First-principles data

baddeleyite (ZrO₂), F_O–Sr_Zr complex, charge 0, spin 1/2, on the O site with 3 Zr at a mean 2.09 Å, about C1 symmetry, nucleus: O with 2 Zr at 2.05 to 2.12 Å, 1 O at 2.09 Å and 1 Sr at 2.38 Å, with the most spin | HSE06 (remark: this charge is never the stable one) | oxygen-17 hyperfine interaction tensor eigenvalue closest to zero: 34.1 MHz | ¹⁷O principal hyperfine coupling constant (middle by magnitude): 35.7 MHz | ¹⁷O principal hyperfine coupling constant (largest in magnitude): -236 MHz | core contribution to the ¹⁷O Fermi contact term: 77.9 MHz